DFT results

Q: What does r²SCAN give for tetragonal ScIr4Ge2 in P4_2/mnm?
A: The interband part of Im ε(ω) at a photon energy of 3 eV is 17 and the interband part of Im ε(ω) at a photon energy of 5 eV is 8.3.

Q: What does r²SCAN+U give for tetragonal MgFeRhO4 in P4_122?
A: The modulus of rigidity (G) is 57.6 GPa, the elastic modulus is 156 GPa, the Poisson's ratio σ is 0.36, the D_calc is 5.36 g/cc, the bulk modulus B is 181 GPa and the elastic anisotropy index Aᵁ is 0.30.

Task: estimate the r²SCAN result for hexagonal Sm3AgSiS7 in P6_3.
Answer: occupation n_4d per Ag atom 9.7, silver 4d band centre (filled states only, valence band top at zero) -3.86 eV, occupation n_5d per Sm atom 1.8, occupation n_3p per Si atom 2.2, occupation n_3p per S atom 4.7 and sulfur 3p band centre (filled states only, valence band top at zero) -2.39 eV

Task: estimate the r²SCAN+U result for monoclinic MnSeO3 in P2_1/c.
Answer: hole effective mass at 3° from the a axis 10 m0 and mh* along b 43 m0